| Compound | Symmetry | System | Functional | Remark | Result |
|---|---|---|---|---|---|
| orthorhombic C2 Ge3 | Imm2 | at the lattice parameters of Si3C2 | rev-vdW-DF2 | - | average nearest-neighbor distance ⟨d_NN⟩ 2.001 angstrom; mean first-shell distance ⟨R⟩ for the Ge site 2.214 angstrom |
| PbO | - | sheet | PBEsol | - | average nearest-neighbor distance ⟨d_NN⟩ 2.318 angstrom; vertical height h between the lowest and highest atoms 2.397 angstrom; length of lattice vector a 3.970 angstrom; average distance from the Pb site to its 4 nearest neighbors 2.318 angstrom |
| ordered ZrS1.25Te0.5Se0.25 | - | free-standing 2D crystal | PBE | - | average nearest-neighbor distance ⟨d_NN⟩ 2.633 angstrom; vertical height h between the lowest and highest atoms 3.595 angstrom; length of lattice vector a 3.747 angstrom; b-axis lattice constant 13.04 angstrom; average distance from the Zr site to its 6 nearest neighbors 2.677 angstrom |
| orthorhombic hafnium orthosilicate | Cmmm | at the lattice parameters of GeSiO4 | PBE | - | average nearest-neighbor distance ⟨d_NN⟩ 1.766 angstrom; average distance from the Hf site to its 6 nearest neighbors 1.973 angstrom |
| trigonal molybdenum rhenium tin sulfide MoReSn2S8 | P3m1 | -3% biaxial (0001) strain at constant perpendicular cell length | PBE+D3(BJ) | - | average nearest-neighbor distance ⟨d_NN⟩ 2.468 angstrom; shortest Mo–neighbor distance in the first coordination shell 2.430 angstrom; maximum first-shell bond length around molybdenum 2.435 angstrom |
| hexagonal N8 Si3 Zr3 | P-6 | at the lattice parameters of Ti3Si3N8 | PBE | - | average nearest-neighbor distance ⟨d_NN⟩ 1.807 angstrom; average distance from the Zr site to its 4 nearest neighbors 2.047 angstrom |
| monoclinic C1 Cr1 N1 Ti1 | Cm | under uniaxial strain of +3.6% in the [010] direction, other dimensions fixed | PBE | - | average nearest-neighbor distance ⟨d_NN⟩ 2.078 angstrom; shortest C–neighbor distance in the first coordination shell 2.054 angstrom; maximum first-shell bond length around carbon 2.166 angstrom |
| orthorhombic potassium bismuth titanium oxide KBiTi2O6 | Amm2 | at the lattice parameters of KBiHf2O6 | PBEsol | - | average nearest-neighbor distance ⟨d_NN⟩ 2.004 angstrom; average distance from the Ti site to its 6 nearest neighbors 2.085 angstrom |
| Fe2O3 | R-3c | +3% biaxial strain in the (0001) plane, other dimensions held | PBEsol | - | average nearest-neighbor distance ⟨d_NN⟩ 1.917 angstrom; shortest Fe–neighbor distance in the first coordination shell 1.917 angstrom; maximum first-shell bond length around iron 1.971 angstrom |
| rhombohedral vanadium tantalum carbide VTaC2 | R-3m | under uniaxial strain of +2.25% in the [0001] direction, other dimensions fixed | PBE | - | average nearest-neighbor distance ⟨d_NN⟩ 2.167 angstrom; shortest V–neighbor distance in the first coordination shell 2.150 angstrom; maximum first-shell bond length around vanadium 2.150 angstrom |
| tetragonal ferrous sulfide | - | at the lattice parameters of FeSe | rVV10 | doubtful | average nearest-neighbor distance ⟨d_NN⟩ 2.202 angstrom; average distance from the S site to its 4 nearest neighbors 2.202 angstrom |
| Li8PbO6 | R-3 | +4.5% shear strain between [1-100] and [0001] | PBEsol | - | average nearest-neighbor distance ⟨d_NN⟩ 1.927 angstrom; shortest Li–neighbor distance in the first coordination shell 1.859 angstrom; maximum first-shell bond length around lithium 2.138 angstrom |
| 2H-CuAlO2 | P63/mmc | -3.6% biaxial strain in the (0001) plane, other dimensions held | PBE | - | average nearest-neighbor distance ⟨d_NN⟩ 1.869 angstrom; shortest Al–neighbor distance in the first coordination shell 1.882 angstrom; maximum first-shell bond length around aluminum 1.882 angstrom |
| monoclinic As2 Br2 Sc1 V1 | Pm | under uniaxial strain of +1.5% in the [010] direction, other dimensions fixed | PBE+D3(BJ) | - | average nearest-neighbor distance ⟨d_NN⟩ 2.509 angstrom; shortest Sc–neighbor distance in the first coordination shell 2.674 angstrom; maximum first-shell bond length around scandium 2.708 angstrom |
| hexagonal Cr2 Sb1 Te1 | P-6m2 | +2.4% biaxial (0001) strain at constant perpendicular cell length | r2SCAN | - | average nearest-neighbor distance ⟨d_NN⟩ 2.851 angstrom; shortest Te–neighbor distance in the first coordination shell 2.892 angstrom; maximum first-shell bond length around tellurium 2.892 angstrom |
| orthorhombic ordered Ge0.75Si0.25 | Pmn21 | under uniaxial strain of +1.5% in the [001] direction, other dimensions fixed | PBEsol | - | average nearest-neighbor distance ⟨d_NN⟩ 2.419 angstrom; shortest Ge–neighbor distance in the first coordination shell 2.417 angstrom; maximum first-shell bond length around germanium 2.478 angstrom |
| monoclinic palladium chromium oxide PdCrO2 | C2/m | +3% biaxial (001) strain at constant perpendicular cell length | PBE | - | average nearest-neighbor distance ⟨d_NN⟩ 2.020 angstrom; shortest Pd–neighbor distance in the first coordination shell 2.051 angstrom; maximum first-shell bond length around palladium 2.051 angstrom |
| hexagonal titanium(IV) sulfide | P63mc | at the lattice parameters of SnS2 | PBE+D3(BJ) | - | average nearest-neighbor distance ⟨d_NN⟩ 2.487 angstrom; average distance from the Ti site to its 6 nearest neighbors 2.487 angstrom |
| tetragonal Fe-Co-Ni compound Fe7Co4Ni3 | P4mm | sheared by +1.5% between the [110] and [001] axes | PBEsol | - | average nearest-neighbor distance ⟨d_NN⟩ 2.405 angstrom; shortest Ni–neighbor distance in the first coordination shell 2.390 angstrom; maximum first-shell bond length around nickel 2.862 angstrom |
| trigonal ordered Hg0.5Zn0.5Se0.5Te0.5 | P3m1 | at the lattice parameters of CdZnSeTe | PBEsol | - | average nearest-neighbor distance ⟨d_NN⟩ 2.584 angstrom; average distance from the Hg site to its 4 nearest neighbors 2.721 angstrom |
| rhombohedral strontium aluminum tin oxide SrAl2SnO6 | R32 | at the lattice parameters of BaAl2SnO6 | PBEsol | - | average nearest-neighbor distance ⟨d_NN⟩ 1.994 angstrom; average distance from the Sr site to its 12 nearest neighbors 2.730 angstrom |
| Nb8CN7 | P-3m1 | +4.5% shear strain between [1-100] and [0001] | PBE | - | average nearest-neighbor distance ⟨d_NN⟩ 2.176 angstrom; shortest Nb–neighbor distance in the first coordination shell 2.167 angstrom; maximum first-shell bond length around niobium 2.275 angstrom |
| Ga1 S1 Se1 Tl1 | - | free-standing 2D crystal | PBEsol | - | average nearest-neighbor distance ⟨d_NN⟩ 2.529 angstrom; vertical height h between the lowest and highest atoms 5.051 angstrom; length of lattice vector a 3.833 angstrom; average distance from the Tl site to its 4 nearest neighbors 2.574 angstrom |
| trigonal As2 In3 Sb1 | P3m1 | sheared by +1.2% between the [1-100] and [0001] axes | PBEsol | - | average nearest-neighbor distance ⟨d_NN⟩ 2.678 angstrom; shortest As–neighbor distance in the first coordination shell 2.632 angstrom; maximum first-shell bond length around arsenic 2.676 angstrom |
| cubic lead strontium titanium oxide PbSrTi2O6 | Fm-3m | under uniaxial strain of +2% in the [001] direction, other dimensions fixed | r2SCAN | - | average nearest-neighbor distance ⟨d_NN⟩ 2.134 angstrom; shortest Sr–neighbor distance in the first coordination shell 2.777 angstrom; maximum first-shell bond length around strontium 2.805 angstrom |
| rhombohedral Pt-Ag-Ir compound PtAgIr3 | R3m | at the lattice parameters of PtAgCu3 | PBE | - | average nearest-neighbor distance ⟨d_NN⟩ 2.653 angstrom; average distance from the Ir site to its 12 nearest neighbors 2.700 angstrom |
| cubic Ti-Os compound TiOs | Pm-3m | at the lattice parameters of HfOs | PBEsol | - | average nearest-neighbor distance ⟨d_NN⟩ 2.789 angstrom; average distance from the Ti site to its 8 nearest neighbors 2.789 angstrom |
| monoclinic niobium molybdenum nitride NbMo3N4 | C2/m | +1% biaxial (010) strain at constant perpendicular cell length | PBE | - | average nearest-neighbor distance ⟨d_NN⟩ 2.191 angstrom; shortest Mo–neighbor distance in the first coordination shell 2.182 angstrom; maximum first-shell bond length around molybdenum 2.251 angstrom |
| orthorhombic ordered Sn0.5Ge0.5Se0.5Te0.5 | Pmn21 | under uniaxial strain of +2% in the [001] direction, other dimensions fixed | rev-vdW-DF2 | - | average nearest-neighbor distance ⟨d_NN⟩ 2.768 angstrom; shortest Sn–neighbor distance in the first coordination shell 2.764 angstrom; maximum first-shell bond length around tin 2.846 angstrom |
| zinc-blende boron arsenide | - | sheared by +3.38% between the [110] and [001] axes | PBEsol | - | average nearest-neighbor distance ⟨d_NN⟩ 2.049 angstrom; shortest B–neighbor distance in the first coordination shell 2.049 angstrom; maximum first-shell bond length around boron 2.090 angstrom |
| tetragonal BFN | P4/mmm | +2% biaxial (001) strain at constant perpendicular cell length | PBEsol | - | average nearest-neighbor distance ⟨d_NN⟩ 2.162 angstrom; shortest Nb–neighbor distance in the first coordination shell 1.956 angstrom; maximum first-shell bond length around niobium 2.037 angstrom |
| tetragonal barium lead tin oxide Ba2PbSn3O9 | P4/mmm | sheared by +1.2% between the [100] and [001] axes | PBE | - | average nearest-neighbor distance ⟨d_NN⟩ 2.245 angstrom; shortest Ba–neighbor distance in the first coordination shell 2.935 angstrom; maximum first-shell bond length around barium 2.972 angstrom |